First-principles data

With OFR2, we obtain for Au3Ca2Ga4Ni (space group P-4m2) a calculated E_gap of 0.00 eV.
Calculations on Li2O3Ta (space group C2/m) (C2/m ordering) with DFT-r2SCAN yield a calculated E_gap of 0.66 eV.